DFT-r2SCAN predicts that InRh<sub>5</sub>Sc<sub>4</sub> (space group P4/mmm, no. 123) has a Sc 3d electron count per atom (filled states) of 1.8, a normalized first moment of the occupied Sc 3d projected density of states about E<sub>F</sub> of -2.65 eV, a Rh 4d electron count per atom (filled states) of 8.4, a normalized first moment of the occupied Rh 4d projected density of states about E<sub>F</sub> of -2.79 eV, an In 5s electron count per atom (filled states) of 1.0 and a normalized first moment of the occupied In 5s projected density of states about E<sub>F</sub> of -6.80 eV.
DFT-r2SCAN predicts that PbHgTi2O6 (space group C2/c) has a Pb 6s electron count per atom (filled states) of 1.9, a centre of gravity of the occupied Pb 6s states with respect to the top of the valence band of -5.23 eV, a Pb 6p electron count per atom (filled states) of 0.8, a centre of gravity of the occupied Pb 6p states with respect to the top of the valence band of -3.26 eV, a Hg 5d electron count per atom (filled states) of 9.7 and a centre of gravity of the occupied Hg 5d states with respect to the top of the valence band of -6.00 eV.
DFT-r2SCAN gives CuVZr (space group Amm2, no. 38) a Zr 4d electron count per atom (filled states) of 3.2, a normalized first moment of the occupied Zr 4d projected density of states about E<sub>F</sub> of -1.68 eV, a V 3d electron count per atom (filled states) of 4.0, a normalized first moment of the occupied V 3d projected density of states about E<sub>F</sub> of -1.37 eV, a Cu 3d electron count per atom (filled states) of 9.6 and a normalized first moment of the occupied Cu 3d projected density of states about E<sub>F</sub> of -3.46 eV.
r2SCAN+rVV10 gives C10H8CdClN3S (space group P-1) a H 1s electron count per atom (filled states) of 0.6, a centre of gravity of the occupied H 1s states with respect to the top of the valence band of -5.94 eV, a S 3p electron count per atom (filled states) of 4.3, a centre of gravity of the occupied S 3p states with respect to the top of the valence band of -1.88 eV, a Cl 3p electron count per atom (filled states) of 5.7 and a centre of gravity of the occupied Cl 3p states with respect to the top of the valence band of -1.51 eV.